First-principles data

| compound | symmetry | functional | atomic volume [Å^3/atom] |
|---|---|---|---|
| Nb₄Cr₃Cu₃ | P4/mmm, tetragonal | DFT-r2SCAN | 15.4 |